* YRhAl$_5$ (P4/mmm, no. 123): PBEsol volume per atom 17.7 Å3/atom